zircon-type LuVO4 in I41/amd, at 300 K | r2SCAN | frequency below which phonons contribute 50% of κ_L 66 1/cm | frequency below which phonons contribute 90% of κ_L 220 1/cm
Mn2CoO6 in C2/m, #12, temp. 300 K | r2SCAN+U+rVV10 | frequency below which phonons contribute 50% of κ_L 143 1/cm | frequency below which phonons contribute 90% of κ_L 293 1/cm
NbBiO4 in I41/a, #88, n-type carriers | HSE06 + spin-orbit coupling | max. power factor/τ (T = 300 K) 28 ×10¹⁰ W/(m K² s) | max. power factor/τ (T = 600 K) 39 ×10¹⁰ W/(m K² s) | max. power factor/τ (T = 900 K) 44 ×10¹⁰ W/(m K² s)
Sr3IrO6 in R-3 | r2SCAN | vibrational Helmholtz free energy at 50 K 56 meV per atom | vibrational Helmholtz free energy at 100 K 54 meV per atom | vibrational Helmholtz free energy at 200 K 43 meV per atom | vibrational Helmholtz free energy at 298 K 23 meV per atom | vibrational Helmholtz free energy at 600 K -75 meV per atom | vibrational Helmholtz free energy at 1000 K -263 meV per atom
PtCuPS2 in Cmc21, #36, n-type carriers | HSE06 + spin-orbit coupling | S (300 K, doping 1e+18 cm⁻³) -502 μV K⁻¹ | S (300 K, doping 1e+19 cm⁻³) -315 μV K⁻¹ | S (300 K, doping 1e+20 cm⁻³) -177 μV K⁻¹ | S (300 K, doping 1e+21 cm⁻³) -78 μV K⁻¹
VCo2Ni in R-3m | r2SCAN | average frequency weighted by the V partial VDOS 225 1/cm | average frequency weighted by the Co partial VDOS 227 1/cm | average frequency weighted by the Ni partial VDOS 209 1/cm
Al9FeMg3Si5 in P-62m, #189 | r2SCAN | electron–phonon mass-enhancement parameter λ 0.44 | share of the total EPC constant due to the three lowest-frequency phonon branches 17 % | superconducting T_c 0.74 K | superconducting critical temperature T_c (anisotropic calculation) 0.86 K | McMillan T_c 0.89 K | Allen-Dynes superconducting critical temperature 0.90 K
CaSr2P4 in Fdd2, #43 | r2SCAN+rVV10 | √⟨u_a²⟩ of P at 298 K 0.095 Å | √⟨u_b²⟩ of P at 298 K 0.098 Å | rms displacement of P along c at 298 K 0.092 Å
Pd2CoTe2 in Ibam, #72, Te 3d core electrons, reference: NiTe2, in space group 164 | r2SCAN | core-level binding energy referenced to the Fermi level 573.40 eV | XPS binding energy shift 0.78 eV | initial-state core-level shift 0.48 eV | final-state contribution to the CLS 0.30 eV
MnCsI3 in P63/mmc, #194 | r2SCAN+U+rVV10 | calculated E_g (direct) 3.32 eV | calculated SOC-corrected band gap 3.12 eV
Zr2N2Se in P63/mmc | r2SCAN | vibrational Helmholtz free energy at 50 K 60 meV per atom | vibrational Helmholtz free energy at 100 K 58 meV per atom | vibrational Helmholtz free energy at 200 K 48 meV per atom | vibrational Helmholtz free energy at 298 K 30 meV per atom | vibrational Helmholtz free energy at 600 K -63 meV per atom | vibrational Helmholtz free energy at 1000 K -243 meV per atom
BaMgS2 in Pmmn, at 600 K | r2SCAN+rVV10 | a-axis lattice thermal conductivity of a single 100 nm grain 1.4 W m⁻¹ K⁻¹ | κ_L ∥ b (within one 100 nm grain) 2.1 W m⁻¹ K⁻¹ | c-axis κ_ph within one 100 nm crystallite 0.86 W m⁻¹ K⁻¹
ordered In1.5Ga0.5F3 in Fmmm, #69 | r2SCAN | calculated electronic band gap 1.36 eV
Pd2BaO3 in I41/amd, #141, temp. 300 K | r2SCAN | frequency at which the normalised accumulated lattice thermal conductivity for 100 nm crystallites reaches 50% 159 1/cm | frequency at which the normalised accumulated lattice thermal conductivity for 100 nm crystallites reaches 90% 312 1/cm
SnCaSe3 in R-3, #148 | r2SCAN+rVV10 | root-mean-square displacement of Ca along one axis at 0 K 0.055 Å | root-mean-square displacement of Sn along one axis at 0 K 0.040 Å | root-mean-square displacement of Se along one axis at 0 K 0.046 Å
SnMg2SiN4 in I-42m, #121 | r2SCAN (remark: signs depend on the cell's orientation) | linear electro-optic coefficient r41 -1.03 pm/V | linear electro-optic coefficient r63 -0.80 pm/V